Computed values

Ga substituting for Sn in SnGe2Si5 in P-42m (1 in 4) was studied in r²SCAN, where its unit-cell parameter a equals 5.611 angstrom, its lattice parameter c equals 5.594 angstrom, its average of the 4 shortest interatomic distances from the doping site equals 2.379 angstrom and its volume change per atom equals -1.530 %.
Within LDA, a neutral platinum-site vacancy (V_Pt) (site 3 of 4) in Ca₂Pt₇CuP₃ in I4̄m2, #119 (periodic cell with 26 atoms) is found to have a density of electronic states g(E) within roughly 0.4 eV on either side of the Fermi level of 0.424 states/eV per atom.
Within PET-OMat-S (machine-learned potential), BaCuAg₂In in I4mm, #107 is found to have a cell volume per atom of 25.1 Å³/atom.
Within PBEsol+D3, BaCa₂Mg in P4/mmm, #123 (remark: doubtful: it includes the strain energy of another functional's geometry) is found to have a heat of formation of 0.01 eV per atom.
Within TASK, Pt4S5Te3 in Pm is found to have a density of electronic states g(E) within roughly 0.4 eV on either side of the Fermi level of 0.196 states/eV per atom.
A thin film exposing the (100) face of La₃PtTe₂ (thickness t ≈ 9 Å (ordered-cell indices)) was studied in HSE06, where its calculated bandgap energy equals 0.00 eV.
Neutral carbon at an interstitial site (Cᵢ) in AgCu₆In in P6̄m2, #187 (vs. pure elements, 24 atoms/cell) was studied in r2SCAN+rVV10, where its energy of formation equals 3.14 eV.
Within PET-MAD-S 1.6 (machine-learned potential), Lu₂In₄C₃At₆ in C2/m, #12 (remark: doubtful: it includes the strain energy of another functional's geometry) is found to have a heat of formation of -0.20 eV per atom.
NaPoSe₂(101) surface in I4₁/amd, #141 (slab thickness = 16.0 Å) was studied in r2SCAN+D3(BJ)+SOC (remark: doubtful), where its density of electronic states g(E) within roughly 0.2 eV on either side of the Fermi level equals 0.227 states/eV per atom.
CoNiCu₂ in R3m, #160 was studied in EAM (force field), where its elastic stiffness c44 equals 53.56 GPa, its isotropic Poisson ratio (VRH) equals 0.303, its vL (polycrystal) equals 5.045 km s⁻¹, its isotropic aggregate VS equals 2.682 km s⁻¹ and its ΘD (elastic) equals 396.2 K.
SnMoPtSe₆ in Cm, #8 was studied in r²SCAN, where its density of electronic states g(E) within roughly 0.4 eV on either side of the Fermi level equals 0.435 states/eV per atom.
Within r²SCAN, Sc₆Se₅(010) surface in C2/m, #12 (slab thickness = 11.3 Å) is found to have a calculated bandgap energy of 0.00 eV.
A (10-10) film of VNi3 (about 8 Å thick, with Pd for the outermost Ni) was studied in LDA, where its density of electronic states g(E) within roughly 0.2 eV on either side of the Fermi level equals 0.783 states/eV per atom.
Within HSE06, Fe₂Co₅Si(100) surface in Pbam, #55 (slab thickness = 12.0 Å) is found to have a net magnetization of 1.86 μB per atom.
Within OFR2, Lu₂GeTe in I4̄2d, #122 is found to have a heat of formation of -0.61 eV per atom.
Within SevenNet-0 (machine-learned potential), YPd2Sb in P63/mmc is found to have a shear modulus (VRH average) of 27.43 GPa, a polycrystalline Young's modulus (Hill) of 76.15 GPa, an elastic stiffness c11 of 168.1 GPa, an elastic stiffness c12 of 126.2 GPa, an elastic stiffness c13 of 77.91 GPa and an elastic stiffness c33 of 140.8 GPa.